Calculated properties

According to collision-limit rate theory on PW6B95-D3(BJ)//ωB97X-D3(BJ), the gas-phase reaction Mo(NH2)2Cl2 + NH3 → Mo(NH2)3Cl + HCl (remark: the same calculation in ωB97M-V missed its lab check on rates; no saddle was found, and the real rate may be far lower; the pair may be trapped as a complex) has a log10 of an upper limit on the rate constant (cm³ molecule⁻¹ s⁻¹) at 100 °C in the high-pressure limit of -20.6, a log10 of an upper limit on the rate constant (cm³ molecule⁻¹ s⁻¹) at 200 °C in the high-pressure limit of -18.2, a log10 of an upper limit on the rate constant (cm³ molecule⁻¹ s⁻¹) at 300 °C in the high-pressure limit of -16.6 and a log10 of an upper limit on the rate constant (cm³ molecule⁻¹ s⁻¹) at 400 °C in the high-pressure limit of -15.5. At the collision-limit rate theory on r2SCAN-D4//ωB97X-D3(BJ) level, the gas-phase ligand exchange TaH3Br2 + BH3 → TaH4Br + BH2Br (remark: not checked against measurements; no saddle was found, and the real rate may be far lower; the pair may be trapped as a complex) shows a log10 of an upper limit on the rate constant (cm³ molecule⁻¹ s⁻¹) at 100 °C in the high-pressure limit of -25.2, a log10 of an upper limit on the rate constant (cm³ molecule⁻¹ s⁻¹) at 200 °C in the high-pressure limit of -21.6, a log10 of an upper limit on the rate constant (cm³ molecule⁻¹ s⁻¹) at 300 °C in the high-pressure limit of -19.2 and a log10 of an upper limit on the rate constant (cm³ molecule⁻¹ s⁻¹) at 400 °C in the high-pressure limit of -17.5.